Task: estimate the RPBE ΔSCF on r2SCAN+rVV10 geometries result for a Si atom (bonded to 2 C and 2 N, and to O of the surface) of intact adsorbed SiMe2(NMe2)2 on O(2×1)/Mo(110) with threefold-hollow adsorption at θ_O = 0.5 (coverage 0.89 per nm²) (remark: not checked against measurements).
Answer: core-level Si 2p3/2 binding-energy shift (relative to Si bonded to 2 N and 2 C in gaseous SiMe2(NMe2)2, after adding the adsorbate-free surface's work function) 0.34 eV

Q: What does scalar-relativistic r2SCAN give for the Si + Br system (two neutral atoms in free space) (lowest electronic state found, the interaction energy over the bare nuclei's repulsion) (remark: not checked against measurements)?
A: The screening function φ(1.8 Å) is -0.000400 and the screening function φ(2 Å) is -0.000985.

Q: What does rev-vdW-DF2 give for one Zn atom replacing one Al atom 1.1 Å under the Al-terminated (110) face of Al3Ta?
A: The height h of Zn above the top atoms of the bare surface is -0.98 Å, the distance of Zn from the ideal lattice position is 0.07 Å, the d_min(Zn–Al) is 2.68 Å, the d_min(Zn–Ta) is 2.76 Å, the Bader charge on Zn is -0.49 e and the maximum relaxation distance of any host atom is 0.03 Å.

Q: What does r2SCAN on HSE06 geometries give for Hf on Si's site next to a vacancy of O in alpha-quartz SiO2 in P3221 (charge -1, spin 1/2, about C1 symmetry, nucleus: O with 2 Si at 1.59 to 1.68 Å, 3.82 Å from the atom with the most spin) (remark: a lower, rearranged state exists; in a test radical the isotropic part was over 25% off the all-electron value)?
A: The ¹⁷O Fermi contact term is -29.9 MHz and the b(¹⁷O) in A∥ = a + 2b is -2.59 MHz.

Task: estimate the r2SCAN ΔSCF on r2SCAN+rVV10 geometries result for an O atom (in C2H3O2; bonded to C; accepting an H bond from N) of reacted acetic acid (split into C2H3O2 (on Hf) and H (on N)) on aminated m-HfO2(001) with 3.8 bridging NH2/nm² and 3.8 bridging OH/nm² (coverage 0.95 per nm²) (remark: not checked against measurements; the surface is metastable, as it has a lower form; other products may be lower).
Answer: E_B(O 1s) − E_B(O 1s, O bonded to C in AcOH gas) -2.00 eV, initial-state term of ΔE_B(O 1s) relative to O attached to C in AcOH gas -0.38 eV and final-state term of ΔBE(O 1s) vs. gas-phase AcOH (reference O bonded to C) -1.62 eV

Task: estimate the transition-state theory on rev-vdW-DF2//r2SCAN+rVV10 result for the reaction Ge2H6(g) → Ge2H5* + H* (dissociative adsorption) at two neighbouring rebonded atoms at a step's foot (bare Si and bare Si) on otherwise hydrogen-terminated Si(001) 2x1 surface with rebonded SB-type steps (4.73 nm² cell) (remark: r2SCAN+rVV10 missed its lab check on barriers; the saddle may be that of another motion).
Answer: decadic logarithm of the rate per available site in 1/s, from the gas phase over the barrier, at 1 Torr and 800 °C 4.1 and decadic logarithm of the rate per available site in 1/s, from the gas phase over the barrier, at 1 Torr and 1000 °C 3.8

Q: What does HSE06 give for an adatom of Mo on free-standing monolayer MoS2 (2H) under 2% biaxial compression (remark: the same atoms are lower as another defect; a charge is only barely stable; such values missed their lab check)?
A: The acceptor level (0/-) above E_v is 2.50 eV, the acceptor level (0/-) below E_c is 0.00 eV and the Fermi-level position of the 0/-1 charge-state transition, with the vacuum level as zero is -3.78 eV.

Q: What does r2SCAN give for wurtzite AlN with Gd on 33.3% of the cation sites ((0001) film at -1% biaxial strain, one quasi-random Al32Gd16N48 cell) (remark: not checked against measurements)?
A: The a is 3.322 Å and the lattice constant c is 5.299 Å.

Task: estimate the ωB97M-V//ωB97X-D3(BJ) result for the gas-phase ion-pair formation e⁻ + GaMe2(vinyl) → GaMe2⁺ + C2H3⁻ + e⁻ (remark: not checked against measurements).
Answer: 0 K thermochemical limit for the reaction 8.80 eV

Task: estimate the HISS result for an O vacancy near the interface of Al2O3 on GaN(0001) (3.8 Å into the amorphous Al2O3 from interface 2, the N face, (000-1), of GaN against Al2O3, at a site bonded to 4 Al) (remark: one site in one model; a metastable level in HSE06; the glass itself may hold the carrier; the same calculation in HSE06 missed its lab check).
Answer: (+1/0) charge transition level above the VBM of GaN 3.76 eV

Q: What does RPBE//rev-vdW-DF2 give for the dissociation step *Ir(CH2CHCH2)2 → *Ir(CH2CHCH2) + *CH2CHCH2 on the (110) facet of IrAl terminated by both Al and Ir (remark: a bond is so stretched that an adsorbate may be little more than its pieces; no saddle, and the path may rise further)?
A: The activation energy along the proposed path, from the adsorbed reactant is 0.38 eV.

Q: What does r2SCAN on r2SCAN+rVV10 geometries give for a surface N atom (bonded to 2 H and Si, and to B of the adsorbate; donating an H bond to N; level with the adsorbate-free surface's top heavy atom) beside intact adsorbed BMe3 on β-Si3N4(0001) with 6.0 NH2 and 6.0 NH per nm² (coverage 0.67 per nm²)?
A: The N Bader charge (ground state) is -1.66 e and the Bader charge on N in the core-hole state, including the charge of the hole is -1.48 e.

Q: What does RPBE//rev-vdW-DF2 give for CH3CCHC(CH2)O adsorbed on the Si-precovered (15.4 nm⁻²), Co/Si-terminated (100) surface of CoSi (1.17 nm² cell) (remark: the same calculation in rev-vdW-DF2 missed its lab check on clean surfaces; the surface itself rearranges)?
A: The formation energy referenced to gas-phase CH4, H2O and H2 is 6.08 eV and the change in adsorbate binding energy from the clean surface (positive = weakened, negative = strengthened) is -0.42 eV.

Task: estimate the HSE06 result for fluorine substituting for oxygen in amorphous indium gallium oxide with In:Ga = 2:1 (mean over sites) (remark: a learned potential made the glass; not checked against measurements; the sites that gave a value needn't be typical).
Answer: reaction energy ΔE for V_O (charge 0) + ½F2 → filled site (charge +1) with E_F at the conduction band minimum (negative if favourable) -4.67 eV and reaction energy ΔE for V_O (charge +2) + ½F2 → filled site (charge +1) with E_F at the conduction band minimum (negative if favourable) -3.96 eV

Q: What does B3LYP-D4/C-PCM give for the transition state in the aqueous cleavage of the Si-H bond of Si(SiH3)(SnH3)(OH)-H (a cluster model of SiGeSn) by HF2⁻ (3 further explicit waters, etchant at 1 mol/L, direct path with no adduct; at this point: Si-F forms, Si-H breaks and 3 H transfers)?
A: The silicon–hydrogen separation along the bond to the leaving group is 2.053 Å, the imag. freq. (abs. value) is 774 1/cm, the d(Si–F) of the forming bond is 1.722 Å and the angle between the forming bond and the leaving-group bond is 176 °.

Task: estimate the LAK on r2SCAN geometries result for an O atom (neighbours Ga at 1.82 Å (which has 4 O), Ga at 1.88 Å (4 O), In at 2.15 Å (4 O); 2.83 Å from the defect) at an O vacancy (charge +1; the missing O was bonded to 1 In and 3 Ga; nearest metals Ga at 2.1 Å, In at 2.1 Å, Ga at 2.2 Å, Ga at 2.4 Å and Ga at 3.2 Å) in amorphous In-Ga mixed oxide with a molar In-to-Ga ratio of 1:2 (remark: not checked against measurements; a learned potential made the glass; it may ionize in a larger cell; this form is never the stable one in HSE06).
Answer: one-third of the trace of the ¹⁷O hyperfine tensor -102 MHz, smallest-magnitude principal value of the ¹⁷O hyperfine tensor -92.0 MHz, principal value of A(¹⁷O) with the second-largest magnitude -93.0 MHz and largest-magnitude principal value of the ¹⁷O hyperfine tensor -120 MHz

Q: What does rev-vdW-DF2 give for NiCp2 adsorbed on Ni-terminated δ-Ni2Si(100) (axes b < a < c) precovered with 6.4 CH3 per nm² (1.57 nm² cell)?
A: The d(C_ads–Ni_surf), shortest is 2.07 Å, the maximum Ni-C bond length within the adsorbate is 2.18 Å and the r_max(C–C), adsorbate-internal bonds is 1.47 Å.

Task: estimate the RPBE//rev-vdW-DF2 result for breakdown of SiH2(CH3)2 already adsorbed on cobalt (0001) into SiH2CH3* and CH3* (remark: the path may rise further; it probably has a faster way to split; only an estimate, as no saddle converged; further bonds break past the saddle; the reactant is unbound in this method, so this means little).
Answer: intrinsic activation energy of the surface step, from the adsorbed reactant 0.27 eV

Q: What does HSE06 ΔSCF give for an Al atom (bonded to 3 O at 1.83 to 1.87 Å and 1 Hf at 3.09 Å; 1.5 Å from the defect's centre; 1.1 Å into the amorphous Al2O3 from the interface) at an O vacancy (charge -2; 0.5 Å into the amorphous Al2O3 from the interface) in a stack of a-HfO2/a-Al2O3 stack (remark: atoms' shifts narrowly missed their lab check; one small model of the interface; the frozen core made Al's shifts 12% off in test molecules)?
A: The Al 2p CLS vs. mean BE inside defect-free a-Al2O3 is -1.59 eV.

Task: estimate the HSE06 result for C-site Si near the boundary between SiO2 and polar-face 4H-SiC (3.8 Å into the 4H-SiC from interface 1, the Si face, (0001), of 4H-SiC against SiO2, at a site bonded to 4 Si) (remark: one site in one model; this method missed its lab check).
Answer: effective electron correlation energy, U_eff, of the defect in charge state +1 0.53 eV

Q: What does r2SCAN give for Au in Fm-3m (in tension along [110], other stresses relaxed) (remark: this method missed its lab check; so low a stress is rough, and there may be a later peak)?
A: The theoretical tensile strength, taken at the first true-stress peak is 0.98 GPa and the σ_ideal/E is 0.019.

Q: What does optB86b-vdW on r2SCAN geometries give for dissolved Sn in TiSi2 in Fddd (rich limits set by the pure elements or spontaneous vacancies, ignoring other compounds) (remark: the same calculation in r2SCAN missed its lab check)?
A: The activation energy for Si-vacancy-mediated diffusion at equilibrium under Ti-rich conditions, referenced to the most stable site is 2.13 eV and the equilibrium E_a for Si-vacancy-assisted diffusion from the ground-state site, Si-rich is 2.96 eV.

Q: What does DD-PBE0 give for V_O defect in amorphous In-Ga-Zn oxide, In/Ga/Zn = 2/1/3 (mean over sites, Fermi level at the conduction band minimum, against ½O2) (remark: a learned potential made the glass; not checked against measurements)?
A: The charged-state formation energy (q = +2) is 3.56 eV.

Task: estimate the RPBE//rev-vdW-DF2 result for O3 adsorbed on Ir(111) precovered with 3.1 acac per nm² (1.61 nm² cell, acac: acetylacetonate) (remark: the same calculation in rev-vdW-DF2 missed its lab check on clean surfaces; the layer rearranges into a higher form than its reference, and a lower one may exist; an adsorbed state may be short-lived; it may split as it lands; the layer has a lower arrangement that the search missed; the search may have missed a lower arrangement of the layer).
Answer: binding energy to the surface (negative if bound) -1.49 eV

Q: What does B3LYP-D4/C-PCM with no outer waters give for [Ca(SO4)(H2O)5]⁰(aq) (distorted pentagonal bipyramidal, singlet, ligand bound by 2 sulfuryl O; ligand, in any protonation state: sulfate)?
A: The internuclear distance between the most positively charged H and the O bonded to it is 0.970 Å, the vibrational ZPE is 353.6 kJ/mol and the coordination number of Ca is 7.

Task: estimate the r2SCAN result for Mn on In's site in zinc-blende InP in F-43m (charge -1, 5 unpaired electrons).
Answer: Mn self-force constant (same in all directions) 6.9 eV/Å²

Q: What does LDA give for monoclinic (P21/c) Hf0.5Zr0.5O2 (clamped to the polar phase's (001) plane at -3% biaxial strain, in its own lowest orientation, one quasi-random Hf16Zr16O64 cell) (remark: not checked against measurements)?
A: The total energy difference with respect to the Pca2_1 ferroelectric film is -34.8 meV per formula unit.

Task: estimate the r2SCAN+rVV10 result for the reaction Ru(dmpd)2 → C14H21Ru* + H* (by C-H scission; Ru(dmpd)2 = bis(2,4-dimethylpentadienyl)ruthenium) at a full inhibitor layer of bis(dimethylamino)dimethylsilane (bound by SiMe2(NMe2)2 → SiC6H17N2* + ½ H2; 1.9 per nm²) on clean ruthenium (0001) surface (1.57 nm² cell) (remark: not checked against measurements; a product has no bond to the surface, and might desorb; the inhibitors move aside, over an unknown barrier).
Answer: reaction energy from the separated reactants to the adsorbed products 0.68 eV

Task: estimate the r2SCAN result for an In atom (bonded to 5 O; 3.02 Å from the defect) at interstitial H (charge -1; as a hydroxyl; nearest metals Ga at 2.2 Å, Ga at 2.5 Å, Ga at 2.7 Å, Zn at 2.8 Å and In at 3.0 Å) in InGaZnO4 in the amorphous phase (remark: not checked against measurements; a learned potential made the glass; metals trap two of the electrons, and in HSE06 such forms are almost never as stable as charge +1; includes a lasting rearrangement of the glass; without the cell's charged background, about 0.2 eV higher per unit of positive charge; with the core hole its sign may differ).
Answer: initial-state In 1s core-level binding energy shift relative to the In average in the defect-free film -0.35 eV and initial-state In 1s core-level binding energy shift relative to the same atom in the defect-free structure -0.28 eV

Q: What does transition-state theory on rev-vdW-DF2//r2SCAN+rVV10 give for the reaction Ru(chd)(CO)3 → C9H7O3Ru* + H* (by C-H scission, on the surface's metal atoms; Ru(chd)(CO)3 = tricarbonyl(1,3-cyclohexadiene)ruthenium) at a full inhibitor layer of acetic acid (bound by AcOH → C2H3O2* + ½ H2; 5.6 per nm²) on pristine (100) surface of TiN (1.78 nm² cell, gas at 10 Pa) (remark: not checked against measurements; from a constrained structure, not a true saddle; its electronic state is in doubt; with estimated vibrations)?
A: The log10(k/s⁻¹) from the adsorbed state at 250 °C is -25.2.

Q: What does HSE06 on r2SCAN geometries give for an O atom (bonded to 4 Zn at 1.93 to 2.01 Å) in amorphous Ga-Zn mixed oxide with a molar Ga-to-Zn ratio of 1:1 (defect-free, quenched sample 2) (remark: such values missed their lab check; a learned potential made the glass)?
A: The ¹⁷O QCC (C_Q) is 1.78 MHz.

Q: What does r2SCAN give for an H-occupied O vacancy in amorphous Ga-Zn oxide with Ga:Zn = 2:1 (charge -1, with H bonded to Ga at 1.63 Å, Zn at 1.65 Å, and 2.55 Å from the nearest O) (remark: a learned potential made the glass; this method's wavenumbers just missed their lab check)?
A: The largest harmonic wavenumber of the hydrogen vibrations is 1917 1/cm and the Bader charge of H is -0.45 e.